compound	space group	case	method	remark	ΔE_sub [eV]
trigonal Ca3Hg3As2P	P3, No. 143	Te_As center (next to 6 Ca and 3 Hg), 1 of 6 replaced	DFT (PBE)	-	-0.34
hexagonal lanthanum oxide	-	F_O center (4-fold site), 1 of 18 replaced	revPBE	doubtful: it includes the strain energy of another functional's geometry	0.87
rhombohedral ordered Ge0.375Si0.625	R3m, No. 160	Bi_Ge center (site 2 of 3), 1 of 12 replaced	PET-MAD-S 1.6 (machine-learned potential)	-	1.54
trigonal ordered MoS0.5Se0.5Te	P3m1, No. 156	Fe_Mo center (next to 6 Te), 1 of 8 replaced	LAK	doubtful: it includes the strain energy of another functional's geometry	1.97
löllingite (iron diarsenide)	-	Co_Fe center, 1 of 8 replaced	SevenNet-0 (machine-learned potential)	-	-0.12
trigonal Cd2ZnS3	P3m1, No. 156	Ga_Zn center, 1 of 4 replaced	PET-OMat-S+D3(BJ) (machine-learned potential)	-	0.82
hexagonal ordered W0.5Mo0.5S2	P-6m2, No. 187	Nb_W center, 1 of 4 replaced	r²SCAN+D3(BJ)	-	-0.86
GaAlO3	R3c	Sn substituting for Ga, 1 in 8	PET-OMat-S+D3(BJ) (machine-learned potential)	-	2.23